Nb₃Be₂ in P4/mbm, monocrystalline with (110) top facet, current flow along [001], zero surface specularity
functional: r2SCAN + a Boltzmann size-effect model
remark: not checked against measurements; its bulk resistivity comes from a calculation that missed its lab check
resistivity at 295 K for a film thickness of 5 nm: 34.0 μΩ cm
resistivity at 295 K for a film thickness of 10 nm: 31.5 μΩ cm
resistivity at 295 K for a film thickness of 20 nm: 30.3 μΩ cm

Zn–W pair (neutral atoms, isolated), lowest-lying state found, measured from the free-atom dissociation limit
functional: scalar-relativistic ωB97M-V
remark: not checked against measurements; lacks spin-orbit coupling, which matters here
interaction energy at a separation of 1.6 Å: 12.69 eV
interaction energy at a separation of 1.8 Å: 5.465 eV
interaction energy at a separation of 2 Å: 1.990 eV
interaction energy at a separation of 2.2 Å: 0.403 eV
interaction energy at a separation of 2.4 Å: -0.249 eV

α-quartz SiO2 in P3221, Ge on Si's site next to interstitial Na, charge +1, atom: Ge with 4 O at 1.73 to 1.76 Å, part of the defect
functional: r2SCAN ΔSCF
remark: such values missed their lab check
Ge 2p BE shift referenced to the germanium-on-silicon defect with charge 0: 0.96 eV
Ge 2p initial-state CLS vs. Ge_Si (q = 0): 0.98 eV
core-hole screening contribution to the Ge 2p binding-energy shift with respect to substitutional Ge_Si with charge 0: -0.02 eV

(Zn, Si)-codoped w-GaN with Zn on 8.33% and Si on 8.33% of cation sites, single-domain (0001) epitaxial film, -2% biaxial strain, alloy modeled by one Ga₄₀Zn₄Si₄N₄₈ SQS
functional: r2SCAN+rVV10
clamped-ion term e33^(0): -0.92 C m⁻²
relaxed-ion minus clamped-ion piezoelectric constant e33: 1.44 C m⁻²
clamped-ion elastic stiffness constant c33: 511 GPa

Ti–Sb pair (neutral atoms, isolated), lowest-lying state found, measured from the free-atom dissociation limit
functional: scalar-relativistic PBE0
remark: not checked against measurements
interaction energy at a separation of 0.6 Å: 1048.7 eV
interaction energy at a separation of 0.7 Å: 609.3 eV
interaction energy at a separation of 0.8 Å: 378.9 eV
interaction energy at a separation of 0.9 Å: 248.4 eV
interaction energy at a separation of 1 Å: 167.0 eV
interaction energy at a separation of 1.1 Å: 112.5 eV

Mo in Im3̄m, kink in a ledge lying along [11̄1] on the (110) surface plane, no reconstruction, average of both kink types, obtained from the (13 11 4̄) and (11 7 2̄) vicinals with kink-kink distances of 9.0 and 7.2 Å and terrace widths of 9.2 and 8.6 Å
functional: GGA-PBEsol
remark: the same calculation in r2SCAN+rVV10 missed its lab check
kink energy: 302 meV
average thermal kink spacing estimated at 25 °C for non-interacting kinks: 17000 nm
average thermal kink spacing estimated at 200 °C for non-interacting kinks: 230 nm
average thermal kink spacing estimated at 400 °C for non-interacting kinks: 25 nm

substrate-free TiO₂ film (tetragonal rutile, P42/mnm) with (110) orientation and 3 layers of cations, before adsorption
functional: r2SCAN+rVV10
remark: not checked against measurements; these methods wrongly put other TiO2 phases below rutile
energy with the rutile-structured bulk (P42/mnm) taken as zero: 465.8 meV per cation

one nitrogen atom introduced into the amorphous Ta₂N structure, saddle point that sets the percolation threshold energy in one cell, nearby Ta at 1.99, 2.13 and 2.17 Å
functional: r²SCAN
remark: a learned potential made the glass
Bader charge on N: -1.48 e
approx. partial volume V_N: 6.1 Å³
greatest distance moved by a host atom (one of the nitrogen atoms): 0.52 angstrom